Calculated properties

With DD-PBE0 on HSE06 geometries, we obtain for a defect pair of a Cl dopant on a C site and F in an interstitial position (Cl_C–Fᵢ) in 4H-SiC (P6₃mc) (4H polytype, charge -1, spin 1/2, on the hexagonal site of C, about C1 symmetry, nucleus: C with 4 Si at 1.87 to 1.89 Å, 4.39 Å from the atom with the most spin) a ¹³C isotropic hyperfine parameter a_iso of 19.7 MHz, a ¹³C anisotropic hyperfine parameter b (A∥ = a + 2b) of 1.55 MHz and an atomic spin population (Voronoi partitioning) of 0.015 electrons. With DD-PBE0 on HSE06 geometries, we obtain for substitutional Ti (TiC) in cubic diamond (C) (charge +1, spin 1/2, about C1 symmetry, nucleus: C with 4 C at 1.52 to 1.55 Å, 3.86 Å from the atom with the most spin, the lower in isotropic coupling's size of 2 such) a ¹³C isotropic hyperfine parameter a_iso of 12.8 MHz, a ¹³C anisotropic hyperfine parameter b (A∥ = a + 2b) of 3.90 MHz and an atomic spin population (Voronoi partitioning) of 0.027 electrons.